MoSe2 on MoS2 was studied in HSE06 with r²SCAN's spin-orbit shift, where its calculated band gap E_g of MoS2 equals 2.07 eV and its calculated band gap E_g of MoSe2 equals 1.79 eV. P-421m BaTe3 (101) with an I4/mmm Ba4Sb2O (101) overlayer, fit 2 was studied in r²SCAN+rVV10 with HSE06 band edges, where its ΔE_v (Ba4Sb2O relative to BaTe3) equals 0.947 eV and its ΔE_c (Ba4Sb2O relative to BaTe3) equals 0.521 eV. Within r²SCAN+rVV10 with HSE06 band edges, Pm-3m CuAu3 (110) deposited on P-3m1 CaMg2N2 (10-11), fit 2 (remark: this method failed a lab check: a barrier's change between two metals on one substrate) is found to have an n-SBH of 2.09 eV and a p-SBH of 1.22 eV. Within r²SCAN+rVV10 with HSE06 band edges, Pm-3m BaSnO3 (100) with a Pnnm RuP2 (101) overlayer is found to have a ΔE_v (RuP2 relative to BaSnO3) of 1.91 eV and a ΔE_c (RuP2 relative to BaSnO3) of 0.373 eV. I4/mmm TiGa3 (001) deposited on P63/mmc WS2 (0001) was studied in r²SCAN+rVV10 (remark: this method failed a lab check: work of separation), where its separation work equals 0.819 J/m2. Im-3m Li(110) on C2/c Ta6S(10-1), fit 4 was studied in r²SCAN+rVV10, where its separation work equals 1.89 J/m2, its d_min (film–substrate) equals 2.31 Å and its Φ(Li) − Φ(Ta6S) equals -0.655 eV. monolayer PtTe2 on Co(0001) was studied in r²SCAN+rVV10 with HSE06 band edges (remark: this method failed a lab check: a barrier's change between two contacts, against spectra), where its n-SBH equals 0.917 eV and its p-SBH equals -0.266 eV. In0.3125Al0.375Ga0.3125N/Al0.875Ga0.125N (substrate: Al0.0625Ga0.9375N(0001)) was studied in HSE06 + SOC (remark: this method failed a lab check: barrier for holes), where its ΔE_v (In0.3125Al0.375Ga0.3125N relative to Al0.875Ga0.125N) equals 0.600 eV. Within r²SCAN+rVV10, Fd-3m Ge (110) deposited on R-3m NaInS2 (10-14), fit 2 is found to have a separation work of 0.652 J/m2, a d_min (film–substrate) of 2.34 Å and a dipole potential step across the interface of 1.33 eV. Within r²SCAN+rVV10 with HSE06 band edges, P4mm BaTiO3(100) on P4/nmm BiOI(001) is found to have a ΔE_v (BaTiO3 relative to BiOI) of 0.336 eV and a ΔE_c (BaTiO3 relative to BiOI) of 1.61 eV. Fm-3m ScAs(100) on Pnma BaCu2Se2(100) was studied in r²SCAN+rVV10 (remark: this method failed a lab check: work of separation), where its separation work equals 1.23 J/m2. Fm-3m BaS(100) on P21/c TaON(11-1) was studied in r²SCAN+rVV10, where its separation work equals 0.676 J/m2, its d_min (film–substrate) equals 2.60 Å and its dipole potential step across the interface equals -1.64 eV. R-3m Y2C (0001) deposited on P63/mmc BaAgSb (0001) was studied in r²SCAN+rVV10 with HSE06 band edges (remark: this method failed a lab check: a barrier's change between two metals on one substrate), where its n-SBH equals 0.779 eV and its p-SBH equals -0.424 eV. Y2ZrN3 (space group C2/m) was studied in r2SCAN meta-GGA, where its volume per atom equals 13.6 Å3/atom. Within HSE06 + SOC, AlSb/Zn0.9375Mg0.0625Te (substrate: AlSb(110)) (remark: this method failed a lab check: barrier for electrons) is found to have a ΔE_c (Zn0.9375Mg0.0625Te relative to AlSb) of -0.104 eV. Within r²SCAN+rVV10, Pnnm CuSe2(001) on Pbcn MgTe2O5(010), fit 3 (remark: this method failed a lab check: work of separation) is found to have a separation work of 0.508 J/m2. Within r2SCAN meta-GGA, AlZn on top of amorphous HfO2 (remark: a learned potential made the glass) is found to have a workfunction of the detached gate metal of 4.12 eV and an unrelaxed interfacial separation energy per unit area of 1.72 J/m2. AlOCl on InSe was studied in HSE06 with r²SCAN's spin-orbit shift, where its calculated band gap E_g of InSe equals 2.39 eV and its calculated band gap E_g of AlOCl equals 7.51 eV. Within r²SCAN+rVV10, I41/amd Sn(100) on P21/c MoO2(100), fit 2 is found to have a separation work of 0.811 J/m2, a d_min (film–substrate) of 2.23 Å and a Φ(Sn) − Φ(MoO2) of -0.112 eV. Within r²SCAN+rVV10 with HSE06 band edges, Fd-3m Ge (110) with a P63/mmc YSF (10-10) overlayer is found to have a ΔE_v (YSF relative to Ge) of -2.43 eV and a ΔE_c (YSF relative to Ge) of 0.436 eV. R-3m PtCoO2 (01-12) deposited on R-3m Y2C (0001) was studied in r²SCAN+rVV10, where its separation work equals 3.80 J/m2, its d_min (film–substrate) equals 2.16 Å and its Φ(PtCoO2) − Φ(Y2C) equals 1.00 eV. Fm-3m Al(110) on P-31m Li2ZrF6(10-10) was studied in r²SCAN+rVV10 with HSE06 band edges (remark: this method failed a lab check: a barrier's change between two metals on one substrate), where its n-SBH equals 2.21 eV and its p-SBH equals 6.77 eV. Within HSE06 + SOC, In0.875Ga0.125As/In0.8125Al0.0625Ga0.125As (substrate: In0.875Al0.125As(001)) is found to have a ΔE_c (In0.8125Al0.0625Ga0.125As relative to In0.875Ga0.125As) of 0.0843 eV, a ΔE_v (In0.875Ga0.125As relative to In0.8125Al0.0625Ga0.125As) of 0.0251 eV, a calculated band gap E_g of In0.875Ga0.125As of 0.338 eV and a calculated band gap E_g of In0.8125Al0.0625Ga0.125As of 0.448 eV. Within r²SCAN+rVV10, C2/m Al2O3(100) on F-43m GaAs(110), fit 2 is found to have a separation work of 0.302 J/m2, a d_min (film–substrate) of 3.05 Å and a dipole potential step across the interface of 0.368 eV. Within r²SCAN+rVV10, Fm-3m Pd(111) on P4/mmm TaRu(101), fit 2 is found to have a separation work of 4.86 J/m2, a d_min (film–substrate) of 2.40 Å and a Φ(Pd) − Φ(TaRu) of 0.592 eV. Within r²SCAN+rVV10 with HSE06 band edges, P21212 Pd7Se4 (010) deposited on P21/m TiS3 (101) (remark: this method failed a lab check: a barrier's change between two metals on one substrate) is found to have an n-SBH of 0.345 eV and a p-SBH of 0.741 eV. Ti5CuBi3 (space group P63/mcm) was studied in r²SCAN+rVV10, where its K_0 equals 117 GPa. Within r²SCAN+rVV10 with HSE06 band edges, a bilayer with BiOCl on top of WS2 (remark: this method failed a lab check: barrier for holes) is found to have a ΔE_v (WS2 relative to BiOCl) of 2.32 eV. R-3m MoB2(10-14) on Pmn21 TaIrTe4(001) was studied in r²SCAN+rVV10, where its separation work equals 0.818 J/m2, its d_min (film–substrate) equals 2.70 Å and its Φ(MoB2) − Φ(TaIrTe4) equals 0.209 eV. Within r²SCAN+rVV10 with HSE06 band edges, F-43m AlAs(110) on I-42d CuGaSe2(110) is found to have a ΔE_v (AlAs relative to CuGaSe2) of -0.118 eV and a ΔE_c (AlAs relative to CuGaSe2) of 0.498 eV. P-6m2 MoC(11-20) on P-1 HfZrO4(101) [baddeleyite (-101)], fit 2 was studied in r²SCAN+rVV10 with HSE06 band edges (remark: this method failed a lab check: a barrier's change between two metals on one substrate), where its n-SBH equals 2.16 eV and its p-SBH equals 3.21 eV. Within r2SCAN meta-GGA, Sc8CN3 (space group R-3m) is found to have a modulus of rigidity (G) of 61 GPa and a modulus of elasticity of 152 GPa.